First-principles data

crystal & case & functional & remark & defect formation energy from the H-passivated site, charge state +1 [eV] & defect formation energy from the H-passivated site, charge state 0 [eV] & defect formation energy from the H-passivated site, charge state -1 [eV] \\
\hline
dangling bond of N3≡Ga• type near the GaN(1$\bar{1}$00)/SiO$_2$ interface & 0.7 Å into the GaN from interface 2, Fermi level at the VBM of GaN, against H2 molecules & r2SCAN meta-GGA & one site in one model; not checked against measurements & -1.25 & 0.99 & 4.15 \\